When the reaction FSO$_{3}$H(g) + e⁻ → HOSFO⁻(g, weakly bound fragment complex) + O(g) (parent molecule: fluorosulfonic acid) is calculated with PBE0-D3(BJ)//ωB97X-D3(BJ) (remark: not checked against measurements), the thermochemical threshold energy at 0 K is 2.15 eV.

We ran PBE0-D3(BJ)//ωB97X-D3(BJ) on the gas-phase dissociative ionization e⁻ + RhOI → RhO + I⁺ + 2 e⁻ (remark: not checked against measurements; includes a large, rough spin-orbit shift) and found that its thermochemical threshold energy at 0 K is 12.70 eV.

We ran ωB97M-V//ωB97X-D3(BJ) on the electron-impact fragmentation of Mn(O$_{2}$CH)$_{2}$ gas into the positive ion Mn(O$_{2}$CH)⁺ and the negative ion O$_{2}$CH⁻ (remark: not checked against measurements) and found that its thermochemical threshold energy at 0 K is 8.75 eV.

We ran B2GP-PLYP-D3(BJ)//ωB97X-D3(BJ) on the gas-phase ion-pair formation e⁻ + SiCl3(acac) → SiCl3⁺ + acac⁻ + e⁻ (acac: acetylacetonato) (remark: not checked against measurements) and found that its thermochemical threshold energy at 0 K is 9.24 eV.

We ran CCSD(T)//ωB97X-D3(BJ) on the gas-phase dissociative ionization e⁻ + 1-C4H8 → CH2CHCH2CH2 + H⁺ + 2 e⁻ (parent molecule: 1-butene) and found that its thermochemical threshold energy at 0 K is 17.89 eV.

We ran PBE0-D3(BJ)//ωB97X-D3(BJ) on the gas-phase ion-pair formation e⁻ + Ta(CH2Ph)Cl4 → Ta(CH2Ph)Cl3⁺ + Cl⁻ + e⁻ (remark: not checked against measurements) and found that its thermochemical threshold energy at 0 K is 6.52 eV.

When the gas-phase dissociative ionization e⁻ + AlBr3(OMe2) → AlBr2(OMe2)⁺ + Br + 2 e⁻ is calculated with B2GP-PLYP-D3(BJ)//ωB97X-D3(BJ) (remark: not checked against measurements), the thermochemical threshold energy at 0 K is 10.30 eV.

We ran B2GP-PLYP-D3(BJ)//ωB97X-D3(BJ) on the formation of the VCl⁺/Cl⁻ ion pair in electron collisions with free VCl$_{2}$ molecules (remark: not checked against measurements) and found that its thermochemical threshold energy at 0 K is 8.65 eV.

We ran ωB97M-V//ωB97X-D3(BJ) on the gas-phase dissociative ionization e⁻ + AlMe3(PMe3) → AlMe2(PMe3) + CH3⁺ + 2 e⁻ (remark: not checked against measurements) and found that its thermochemical threshold energy at 0 K is 13.43 eV.

When the gas-phase ion-pair formation e⁻ + SiOF2 → SiF2⁺ + O⁻ + e⁻ is calculated with PBE0-D3(BJ)//ωB97X-D3(BJ) (remark: not checked against measurements), the thermochemical threshold energy at 0 K is 14.36 eV.

We ran r2SCAN-D4//ωB97X-D3(BJ) on the gas-phase dissociative electron attachment e⁻ + PtO(OH) → Pt(OH)⁻ + O (remark: not checked against measurements) and found that its thermochemical threshold energy at 0 K is 3.09 eV.

When the gas-phase dissociative ionization e⁻ + AlH2(NHtBu) → AlH(NHtBu) + H⁺ + 2 e⁻ is calculated with ωB97M-V//ωB97X-D3(BJ) (remark: not checked against measurements), the thermochemical threshold energy at 0 K is 17.17 eV.